crystal	space group	case	theory	remark	result
β-gallium oxide	-	substitutional Ca on the Ga site neighboring a missing O atom, Ga site with 6 O neighbours at a mean 2.00 Å and O site with 3 Ga neighbours at a mean 1.87 Å, magnetic moment 1 μ_B at q = 0 and 0 μ_B at q = -1, metastable configuration at q = 0	DFT (r2SCAN)	one charge is never the lowest (negative U); such barriers missed their lab check, and real ones can be far lower	classical thermal barrier for electron capture from the 1D configuration-coordinate model, starting charge state 0 0.01 eV; activation barrier for capture of an electron at charge 0, Marcus model 0.03 eV
P-4m2 InAlP$_{2}$ with 3.4×10²⁰ C atoms/cm³ occupying 3.12% of the In positions	-	chemically ordered alloy, neutral supercell dopants, host r2SCAN lattice constants, m site symmetry, SOC neglected	LAK on r²SCAN geometries	not checked against measurements; another form is close in energy, and other methods may prefer it	C share of the CB edge 1.0 %; CBM spin splitting (minority − majority) 0.005 eV
second intermediate in the aqueous cleavage of the Si-O bond of Si(NH2)(OH)2-OSiH3 (a cluster model of silicon oxynitride) by H2F3⁻	-	3 further explicit waters, etchant at 1 mol/L, associative path; at this point: adduct	ωB97M-V/SMD//B3LYP-D4	-	Wiberg bond order between the central Si and the leaving O 0.53; charge of the central Si in Knizia's intrinsic atomic orbital scheme 1.87 e; partial charge on the leaving oxygen from intrinsic atomic orbital analysis -1.02 e
interstitial N$_{2}$ in amorphous In-Zn-O (In:Zn = 5:1)	-	-	HISS	a learned potential made the glass; not checked against measurements; a lower hop is often missed; one hop doesn't show how mobile it is	standard deviation of the lowest single-hop N$_{2}$ migration barrier over void-adjacent sites in charge state 0 0.88 eV
cleavage of the Y–O bond by H$_{3}$PO$_{4}$ in water for the Y(OH)$_{2}$(H$_{2}$O)-OY(OH)$_{2}$(H$_{2}$O) cluster model of Y$_{2}$O$_{3}$	-	3 additional explicit water molecules, 1 M etchant, pathway in which the metal first binds the incoming group	PBE0-D3(BJ)/SMD//B3LYP-D4	this method missed its lab check; in ωB97M-V/SMD it lies below a neighboring minimum, so is no barrier from that side; includes the metal's uptake of water; the metal may hold too few waters; forms with a further bridge, which can be much lower, were left out	ΔG(TS2, Y–O formation + H transfer) vs. separated reactants at 25 °C -126.5 kJ mol⁻¹; Gibbs energy ΔG of the Y–O bond-breaking transition state TS3 at 25 °C referenced to infinitely separated reactants -124.5 kJ mol⁻¹
hydroxylated m-ZrO$_{2}$(001) at a bridging OH coverage of 7.5 nm⁻²	-	C atom (in C7H11HfN; bonded to 3 H and N; one of 2 alike) of the adsorbed product of the step O-H* + O-Hf(C5H5)(NMe2)2* → (O)2Hf(C5H5)(NMe2)* + HNMe2 (earlier: HfCp(NMe2)3 binds at O-H and loses NMe2 as HNMe2), at a coverage of 0.93/nm²	r²SCAN ΔSCF on r²SCAN+rVV10 geometries	its lab check passed, but had no case like this; the product may have lower forms	C 1s binding energy (referenced to the vacuum level of the adsorbate-free surface, calibrated to one measured line) 290.32 eV
a-InGaO (In:Ga = 3:1)	-	H atom (neighbours Ga at 1.56 Å (which has 3 O), In at 2.33 Å (5 O); nearest O at 2.52 and 2.66 Å) at an O vacancy holding one H (charge +1; as H on metal; the missing O was bonded to 2 In and 2 Ga; nearest metals Ga at 1.9 Å, In at 2.3 Å, Ga at 2.4 Å, In at 2.5 Å and Ga at 3.4 Å)	LAK on r²SCAN geometries	such values missed their lab check, which had only other elements; a learned potential made the glass; the structure isn't a minimum in HSE06; includes a lasting rearrangement of the glass	NQCC C_Q for ²H 0.086 MHz; asymmetry η$_{Q}$ of the quadrupole coupling tensor 0.08
tantalum hemicarbide (Ta$_{2}$C)	P$\bar{3}$m1	V_C–B complex, boron with 6 Ta in its first coordination shell	PBEsol on rescaled r²SCAN geometries	not checked against measurements	vacancy trapping energy of interstitial boron neglecting zero-point energy (positive when trapping is favorable) 2.62 eV; energy released when the vacancy captures an interstitial B atom (positive if exothermic, with r²SCAN zero-point correction) 2.62 eV
reaction Ir(EtCp)(cod)* → Ir(EtCp)* + cod* on Ir(111) precovered with 3.7 CO per nm²	-	1.61 nm² cell, cod: 1,5-cyclooctadiene	RPBE//rev-vdW-DF2	the barrier may be too high, as the path starts above the reactants' lowest state; a lower path, on which other bonds change too, may exist; DFT didn't follow the whole path; the reactant is unbound in this method, so this means little	activation barrier relative to the adsorbed reactant 2.49 eV
the aqueous cleavage of the Si-O bond of Si(CH3)F2-OSiH3 (a cluster model of a low-k organosilicate) by H3PO4	-	3 further explicit waters, etchant at 1 mol/L, associative path	PBE0-D3(BJ)/SMD//B3LYP-D4	this method missed its lab check; the change with temperature is unreliable	log10 k (Eyring, per bond, k in s⁻¹, 80 °C, 1 M etchant) 1.8; log10 k (Eyring, per bond, k in s⁻¹, 160 °C, 1 M etchant) 1.8
substitutional Ga on the Zr site in amorphous Zr$_{41}$Si$_{11}$N$_{48}$	-	site average	RPBE on r²SCAN geometries	not checked against measurements; a learned potential made the glass; sites were chosen for an easy hop of the host's atom	jump barrier into an adjacent zirconium vacancy 0.70 eV
wurtzite gallium nitride	-	substitutional Zn on the Ga site neighboring substitutional Zn on the Ga site, charge -1, spin 1/2, about Cs symmetry, nucleus: Ga with 4 N at 1.92 to 1.95 Å, 3.7 Å from the atom with the most spin, mean of 2 alike	PBEsol on HSE06 geometries	-	C$_{Q}$(⁶⁹Ga) -6.71 MHz; N↑ − N↓ in the atom's Voronoi cell -0.001 electrons
niobium carbide (NbC)	Fm$\bar{3}$m	substitutional Ga on the C site	DFT (r2SCAN)	-	Bader charge on Ga -0.79 e; local magnetic moment on Ga 0 Bohr magnetons; relaxation volume ΔV$_{rel}$ 11.4 Å^3; shortest gallium-niobium distance 2.44 Å
(2×2)-O/Ru(0001), 0.25 ML in hcp hollow sites	-	gain peak (mostly the antisymmetric C-H stretch of CH3 bonded to C) in the infrared difference spectrum (after less before, reacting groups only, field normal to the surface, 20 cm-1 line width) of the step ZnEt2 → ZnEt* + Et*, cell area 1.0 nm²	r²SCAN+rVV10	not checked against measurements; the product may have lower forms	height-matched single-line IR intensity gained per simulation cell 20 km/mol
pristine (110) facet of Ta	-	ordered monolayer of the alkyne C8H6 (R-C≡CH → RCC* + ½ H2, R = phenyl), 5.21 molecules/nm², 2 per cell	rev-vdW-DF2	this kind of calculation missed its lab check	adlayer thickness from the outermost atom of the uncoated surface to that of the adsorbates, disregarding hydrogen 5.9 Å
glassy Si$_{2}$N$_{2}$O	-	reaction Si-O + CH3OH → Si-OCH3 + H-O of one molecule with one Si-O bond, a single typical 1.64 Å bond between the attacked Si (bound to 1 O, 3 N) and the leaving O (bound to 2 Si, bond angle 128°)	PBE0-D3(BJ) on r²SCAN+rVV10 geometries	a learned potential made the glass; the attacked bond doesn't fully break	calculated HOMO–LUMO gap of the transition-state cell at Γ 5.22 eV; calculated Γ-point electronic gap of the cell in the reaction's final state 5.41 eV
α-cristobalite SiO$_{2}$(101) with 4.9 single Si-OH groups per nm²	-	reaction O-Fe(iPr-amd)* + H2S → O-Fe(SH)* + HiPr-amd (co-reactant's ligand exchange; following O-H* + Fe(iPr-amd)2 → O-Fe(iPr-amd)* + HiPr-amd; the grafted Fe is bonded to one O and one OH of the surface; iPr-amd = N,N'-diisopropylacetamidinato), 1.63 nm² surface cell	r²SCAN+rVV10	-	R(H-N) in the transition-state geometry, new bond 1.69 Å; R(Fe-S) in the transition-state geometry, new bond 2.54 Å; TS bond length of the S–H bond that is cleaved 1.43 Å; transition-state interatomic distance of the Fe–N bond broken in the reaction, smaller of two values 2.06 Å; TS bond length of the longer of the two Fe–N bonds that are cleaved 2.26 Å; lower bound on the imaginary vibrational wavenumber of the transition state 148 cm-1
Al(C$_{2}$H$_{5}$)$_{2}$I on Al/Cu-terminated θ-CuAl$_{2}$(101)	-	-	optB88-vdW//rev-vdW-DF2	the same calculation in rev-vdW-DF2 missed its lab check; a bond is so stretched that an adsorbate may be little more than its pieces	adsorbate binding energy (negative = attractive) -1.73 eV; ΔE$_{f}$ [Al(s), CH$_{4}$(g), HI(g), H$_{2}$(g) reference] -0.11 eV
ordered Mg$_{0.25}$Zn$_{0.75}$Se	P$\bar{4}$3m	substitutional Ir on the Mg site, alloy with ordered site occupancies	G0W0@r²SCAN + r²SCAN relaxation energies	spin-orbit coupling matters here, and is left out; less sure for a partly filled d or f shell; a charge may not be stable; an unsure finite-size correction; the host's gap may be too narrow; not converged with the cell's size; not checked against measurements	charge-state transition level (2+/3+) referenced to the VBM 0.18 eV
titanium disilicide (TiSi$_{2}$)	Cmcm	C interstitial defect, C in its ground-state site, adjacent to 3 Si and 2 Ti, diamond as the carbon reference state	DFT (r2SCAN)	not checked against measurements	solution energy E$_{sol}$ excluding zero-point energy 2.43 eV
the gas-phase protolysis MnCp2 + CH3C(O)OH → Mn(CH3C(O)O)Cp + CpH	-	-	ωB97X-D3(BJ)	a ground state's spin is unsure	length of the reacting Mn–C bond in the first reactant 2.39 Å; Mayer bond order of the reacting Mn-C bond in the first reactant 1.41; q$_{Hirshfeld}$(Mn) in the first reactant 0.37 e
Al(C$_{2}$H$_{5}$)F* → Al(C$_{2}$H$_{5}$)* + F* step on Al-terminated D0₂₃-ZrAl$_{3}$(110)	-	-	rev-vdW-DF2	-	r(Al···F) of the scissile bond in the transition structure 3.49 Å; magnitude of the imaginary vibrational wavenumber at the saddle point, slab kept rigid 59 cm-1; Bader charge on the adsorbate in the transition state (net) -0.95 e; zero-point energy contribution to the forward activation barrier -0.02 eV
IGZO (InGaZnO$_{4}$)	P2/m	substitutional Al on the Ga site neighboring a missing Zn atom, ordered-cation model, N↑ − N↓ equivalent to 1 μB at q = +1 and 0 μB at q = 0	hybrid DFT (HSE06)	one charge is never the lowest (negative U)	ΔQ (+1/0) 3.23 amu^½ Å; maximum ionic displacement between the +1 and 0 charge states 0.28 Å
Hf at the Σ9 (221)[1-10] symmetric tilt grain boundary in fcc Cu	-	one solute atom per 0.77 nm²	RPBE	the same calculation in r2SCAN missed its lab check	segregation energy at the preferred site with respect to the substitutional position in bulk Cu (negative = exothermic) -0.46 eV